DFT results

AM05 gives Co3Ge2Si2Zr (space group Pm, #6) (remark: doubtful: it includes the strain energy of another functional's geometry) a ΔEf of -0.41 eV per atom.
rev-vdW-DF2 gives ordered W0.5Mo0.5S2 (space group P-6m2, #187) a ΔEf of -1.00 eV per atom.
r²SCAN predicts that Fe2CoB2 (space group Immm) (remark: doubtful: it includes the strain energy of another functional's geometry) has a ΔEf of -0.15 eV per atom.
BEEF-vdW gives AlHf5Zn2 (space group I4/mmm, #139) a ΔEf of -0.19 eV per atom.
LAK gives GaIn5P3Sb3 (space group Pmm2, #25) (remark: doubtful: it includes the strain energy of another functional's geometry) a ΔEf of -0.32 eV per atom.
LDA predicts that InYZn (space group Imm2, #44) (remark: doubtful: it includes the strain energy of another functional's geometry) has a ΔEf of -0.51 eV per atom.
PBEsol predicts that CuLaSiZn2 (space group Imm2, #44) has a ΔEf of -0.45 eV per atom.
PET-MAD-S 1.6+D3(BJ) (machine-learned potential) gives In7NP6 (space group I-4m2, #119) a ΔEf of -0.28 eV per atom.